Computed values

| Formula | Space group | Method | Remark | Total magnetic moment per atom [Bohr magnetons per atom] |
|---|---|---|---|---|
| Ca16PtSi7O32 | Cm | r2SCAN meta-GGA | - | 0.04 |
| ZrHf15C8N8 | No. 1 | r2SCAN meta-GGA | - | 0.00 |
| Sn15Fe48Sc | No. 42 | r2SCAN meta-GGA | - | 1.98 |
| ScGeO3 | No. 162 | HSE06 hybrid DFT | - | 0.00 |
| Pb16Zn4Ti3GeNb8O48 | No. 8 | r2SCAN meta-GGA | - | 0.00 |
| InSc | No. 123 | r2SCAN meta-GGA | - | 0.00 |
| Ti2SrAs2O | No. 123 | r2SCAN meta-GGA | - | 0.00 |
| Be15PbTe8S8 | No. 5 | r²SCANh | - | 0.00 |
| IrDy6O12 | No. 148 | r²SCAN+rVV10 | 4f moments left out; the magnetic order is undecided | 0.16 |
| WRu5Ca24O36 | No. 2 | r2SCAN meta-GGA | the magnetic order is undecided | 0.12 |
| Al2Ba2KF11 | No. 139 | r2SCAN meta-GGA | - | 0.00 |
| CrGeO4 | No. 109 | HSE06 hybrid DFT | - | 0.33 |
| Ag16Zn8TiSi7O32 | P1 | r²SCANh | - | 0.00 |
| Ta4GaC3 | P63/mmc | DFT (PBEsol) | - | 0.00 |
| AgSbS | Pnma | r²SCAN+rVV10 | - | 0.00 |
| InRbTe | No. 62 | HSE06+D3 | - | 0.00 |
| Hf4CaN6 | No. 63 | HSE06 hybrid DFT | - | 0.00 |
| Ga3In2La3O12 | No. 230 | r²SCANh | - | 0.00 |
| Al4Fe3 | No. 139 | r2SCAN meta-GGA | the magnetic order is undecided | 0.60 |
| AlBeTa4 | No. 97 | r²SCAN+rVV10 | - | 0.00 |
| V2Nb2C3 | No. 12 | r2SCAN meta-GGA | - | 0.00 |
| Zr4InSe8 | No. 166 | r2SCAN meta-GGA | - | 0.00 |
| Mo12WSc7O48 | No. 1 | r2SCAN meta-GGA | - | 0.00 |
| CuLaO3 | No. 62 | r²SCAN+U | - | 0.00 |